Formula  Symmetry  Method  Softest optical mode frequency at q = 0 (negative if unstable) [cm-1]
TiCoNiGa  F-43m  MACE-MPA-0 (machine-learned potential)  164.1